Simulation summary

| Crystal | Space group | Case | Theory | Remark | Result |
|---|---|---|---|---|---|
| PdCuBiS3 | P212121 | (100)-oriented surface, top layer Bi, then Cu, half a layer of S, Bi, 2 Pd, Cu and 6 S, from the bulk band edges | DFT-r2SCAN | - | electron affinity 3.03 eV |
| 2H-tungsten(IV) selenide | - | Mo_{W}-Cl_{Se} associate | DFT-HSE06 | - | complex binding energy (EF at the VBM, > 0 is attractive) 0.05 eV; complex binding energy (EF at midgap, > 0 is attractive) 0.05 eV; complex binding energy (EF at the CBM, > 0 is attractive) 0.32 eV; complex binding energy (neutral defects, > 0 is attractive) 0.32 eV |
| Sr7ZrB6O18 | R-3 | (10-11)-oriented surface, top layer BO, then O, from the bulk band edges | DFT-HSE06 | - | E_vac − E_VBM 7.35 eV |
| O1-NiO2 | P-3m1 | V on Ni's site | r2SCAN+rVV10 with HSE06 band edges | further charges may be stable | (+/0) thermodynamic transition level above the valence band edge 1.63 eV; (+/0) thermodynamic transition level below the conduction band edge 0.85 eV |
| 4H-carborundum | - | Si_{C}-Ga_{Si} associate | DFT-r2SCAN | Ga_Si–Si_C can rearrange into a lower defect | complex binding energy (Ga_{Si} (q = -1) + Si_{C} (q = +1) → (Ga_{Si}–Si_{C}) (q = 0), > 0 is attractive) 0.83 eV; complex binding energy (Ga_{Si} (q = -1) + Si_{C} (q = 0) → (Ga_{Si}–Si_{C}) (q = -1), > 0 is attractive) -0.19 eV |
| RhNi2S4 | Imma | (011)-oriented surface, top layer Rh, then Ni and, on the other side, top layer Ni, then 4 S | DFT-r2SCAN | - | mean E_surf 1.06 J m-2; half the trace of the mean surface stress tensor (tensile positive) 0.0 N/m |
| NaBr·2H2O | P21/c | (001)-oriented surface, top layer Na, then H | r2SCAN+rVV10 | - | surface energy 0.29 J m-2 |
| RuCa4O6 | R-3c | (01-12)-oriented surface, top layer half a layer of Ca, then O | DFT-r2SCAN | The ionisation energy lies outside the usual range, so it may be wrong | depth of empty surface states below the conduction band minimum 0.15 eV; direction-averaged surface stress (tensile positive) 1.5 N/m |